Calculated properties

[MACE-MPA-0 (machine-learned potential)] orthorhombic ScIn2AlN4 (scandium indium aluminum nitride) (Pmmm, no. 47) (remark: doubtful: the cell and its end members may not have kept one structure): energy of mixing from Sc3AlN4 and In3AlN4 in the Pmmm structure = 39.33 meV/atom